According to PBEsol, Si: silicon with 3 C and 2 N added, structure db27e1 has an energy relative to the starting structure of -0.81 eV.

At the PBEsol level, HfO2: monoclinic HfO2 with 1 N and 1 Si added, and 1 O removed, in charge state +2, structure b8c189 shows an energy relative to the starting structure of 0.74 eV.